Computed values

- Tb$_2$NiSi$_3$ (P6/mmm, No. 191), (11$\bar{2}$1)-oriented surface, spin-unpolarized: DFT (r2SCAN) surface energy γ 1.53 J/m2
- C-type Pm$_2$O$_3$: G0W0 from r2SCAN (remark: 4f levels left out) computed E$_g$^dir (G0W0, no excitonic effects) 5.68 eV